According to r²SCAN+rVV10//rev-vdW-DF2, solid Cr(tmeda)(BH4)2 (crystal of discrete molecules packed in C2/c, 2 f.u. in the primitive cell) (remark: the same calculation in rev-vdW-DF2 missed its lab check on differences between like compounds; melting and decomposition are ignored) has a log10 of the vapor pressure in Pa (25 °C) of -10.9, a log10 of the vapor pressure in Pa (250 °C) of 0.5, a log10 of the vapor pressure in Pa (300 °C) of 1.8, a log10 of the vapor pressure in Pa (350 °C) of 2.9 and a sublimation temperature at a vapor pressure of 1 Torr of 586 K.